DFT results

formula, space group, functional, remark, mixing energy relative to In₂SnS₅ and In₂SnTe₅ in the P1 structure [meV atom⁻¹]
In₂SnTe₄S, "P1, No. 1", DFT-PBEsol, doubtful: the cell and its end members may not have kept one structure, 15.52